DFT results

[HSE] GeTcO4 [Pmn21]: theoretical minimum direct band gap = 2.66 eV, crystallographic density Dx = 6.41 g/cm³, formation energy ΔEcp relative to the most competing phases = 24 meV/atom
[r²SCAN] Cu2VO5 [P-1, #2]: V/N = 11 Å³/atom
[r2SCAN+rVV10] Ti2TaS5 [C2/m, #12]: V/N = 18 Å³/atom
[r2SCAN+rVV10] TiSb2O7 [P21/c], no spin: ΔHf = -2.1 eV/atom
[derived from the RPA on formation and cohesion (on r2SCAN's orbitals)] CaTi4O9 [P4/n, #85]: RPA-calculated energy of formation per atom of oxygen = -4.93 eV
[r2SCAN+rVV10] Y3CuAs2O2 [R3m, #160]: theoretical minimum direct band gap = 0.61 eV
[r²SCAN] FeCoSi [C2/m, #12]: V/N = 11 Å³/atom
[r²SCAN] Ti3RuC [P4/mmm, #123]: ΔHf = -0.7 eV/atom
[r²SCAN] Cr7Ge [P4/mmm, #123]: V/N = 13 Å³/atom
[PBEsol+DMFT at 600 K with a fixed double counting, paramagnetic] Ti3CoC4 [Cmmm], double counting: fixed, bands: pbesol, kelvin: 600: DMFT spectral gap in the paramagnetic state = 0.0 eV, ratio of the DMFT effective mass to the band mass = 1.16, DMFT-calculated electronic heat capacity coefficient per f.u. = 8.6 mJ/(mol K²), largest long-lived local moment along one axis in paramagnetic DMFT = 0.15 μB, maximum instantaneous local moment along a single axis (DMFT) = 1.49 μB
[r²SCAN] InWO4 [C2/m]: net spin moment = 0.0 μB per atom
[r²SCAN] Ta2WC3 [P-3m1]: shear modulus μ = 214 GPa, Young's modulus = 535 GPa
[r2SCAN+U] LiCuMgCrO4 [P2/m, #10] (remark: the magnetic order is undecided): maximum on-site magnetic moment = 2.44 μB, magnetization = 0.11 T, energy of the lowest non-ferromagnetic order relative to the ferromagnetic state = -28 meV per magnetic atom
[r2SCAN+U] Fr2BiCu3F11 [Cm] (remark: the magnetic order is undecided): maximum on-site magnetic moment = 0.81 μB, magnetization = 0.04 T, energy of the lowest non-ferromagnetic order relative to the ferromagnetic state = -24 meV per magnetic atom
[r2SCAN+rVV10] BiNbO3(O2) [P2_1/c, #14]: net spin moment = 0.0 μB per atom
[r²SCAN] In3N [R-3c, #167]: crystallographic density Dx = 7.61 g/cm³, formation energy ΔEcp relative to the most competing phases = 367 meV/atom, cohesion energy = 2.68 eV/atom, total DOS at the Fermi energy = 0.41 per eV per atom